* Ca2FeTaO6 [P21/m]: HSE calculated electronic band gap 3.44 eV
* Ba(C2H2O4)(C2O4)·2H2O [C2/c]: HSE calculated electronic band gap 5.08 eV
* Ga3Cu3Te4Se2 [Cc]: r2SCAN+rVV10 calculated electronic band gap 0.50 eV
* SnIn2Pt2RhY3 [Amm2]: r²SCAN calculated electronic band gap 0.00 eV
* cobaltic sulfide [P-31c]: HSE calculated electronic band gap 0.00 eV
* SrAlI [R3m]: HSE calculated electronic band gap 0.00 eV
* TmFe6Sn6 [P6/mmm]: r²SCAN (remark: 4f levels left out) calculated electronic band gap 0.00 eV
* Cs2VCl6 [I4/mmm]: HSE calculated electronic band gap 2.41 eV
* V2MnRaLi2O8 [P-3]: HSE calculated electronic band gap 3.82 eV
* SnCo3O8 [P63mc]: HSE calculated electronic band gap 2.54 eV
* C11H17FN8O3 [P-1]: HSE calculated electronic band gap 3.93 eV
* SnFr2I6 [Fm-3m]: HSE calculated electronic band gap 0.83 eV
* Li2UTa3N6 [C2/m]: HSE calculated electronic band gap 0.00 eV
* C16H14N2O2 [P-1]: r2SCAN+rVV10 calculated electronic band gap 2.14 eV
* BaZn2P2 [I4/mmm]: HSE calculated electronic band gap 0.54 eV
* GaIn2F5 [P4/mmm]: HSE calculated electronic band gap 3.76 eV
* Y4BBr6 [C2/c]: HSE calculated electronic band gap 0.00 eV
* Si2BAs [I-42d]: GW (G₀W₀@HSE06) calculated electronic band gap 0.90 eV
* IrCdSr2O6 [P21/c]: HSE calculated electronic band gap 2.04 eV
* Y2CrSbO7 [Imma]: HSE calculated electronic band gap 3.53 eV
* Ba4PdSI2 [P2/m]: HSE calculated electronic band gap 0.00 eV
* MoTa4S10 [Cm]: HSE calculated electronic band gap 0.00 eV
* In3PdSc8 [P63mc]: r²SCAN calculated electronic band gap 0.00 eV
* KLi4NbO5 [P-1]: HSE calculated electronic band gap 5.60 eV